DFT results

| crystal | symmetry | case | functional | result | observed |
|---|---|---|---|---|---|
| Li2SnF6 | P-31m, no. 162 | - | DFT (PBE) | unit cell dimension a 5.045 angstrom; lattice parameter c 4.631 angstrom; density 4.011 g/cm^3; mean nearest-neighbour distance 2.019 angstrom | a = 4.95, c = 4.56 Å (α, Li2ZrF6 type, low-temperature phase) |
| Ni4Cd3Ge3 | P2/m | at 10 GPa | DFT (PBEsol) | unit cell dimension a 4.998 angstrom; unit-cell parameter b 3.950 angstrom; lattice parameter c 7.248 angstrom; density 9.166 g/cm^3; mean nearest-neighbour distance 2.388 angstrom; shortest Cd–neighbor distance in the first coordination shell 2.513 angstrom | - |
| Mn6SiSnC2 | P4/mmm, no. 123 | -1.2% (001) biaxial strain | DFT (PBEsol) | unit cell dimension a 5.299 angstrom; lattice parameter c 3.793 angstrom; density 7.804 g/cm^3; mean nearest-neighbour distance 2.030 angstrom; shortest Si–neighbor distance in the first coordination shell 2.608 angstrom; longest Si bond length in the first coordination shell 2.649 angstrom | - |
| HfCoNi2Si4 | Pm, no. 6 | - | DFT (PBEsol) | unit cell dimension a 5.251 angstrom; unit-cell parameter b 3.658 angstrom; lattice parameter c 5.469 angstrom; density 7.550 g/cm^3; mean nearest-neighbour distance 2.319 angstrom; lattice angle β of the conventional cell 102.0 ° | - |